| formula | case | functional | remark | result |
|---|---|---|---|---|
| Si3≡Si• dangling bond near the Al2O3/Si(001) interface | 0.9 Å into the Si from interface 1, the upper (001) face of Si against Al2O3, total charge +1, reaction: Si-H + H in a bond of the channel → bare Si + H2 | HSE06 | one path at one site in one model; an end point may not be fully relaxed; more than one step, with one saddle converged; the path dips below its start; this method missed its lab check | forward activation energy 0.40 eV |
| threefold-coordinated Si with back bonds to one Ge, one O and one Si near the interface of HfO2/SiO2 on Si-strained Si0.75Ge0.25(001) | 0.6 Å into the Si0.75Ge0.25 from interface 1, the upper (001) face of Si0.75Ge0.25 against SiO2, total charge 0, reaction: Si-H + H′2 → Si-H′ + HH′ | HISS | one path at one site in one model; an end point may not be fully relaxed; more than one step, with one saddle converged; the same calculation in HSE06 missed its lab check | forward activation energy 2.01 eV; barrier height for the reverse reaction 2.27 eV |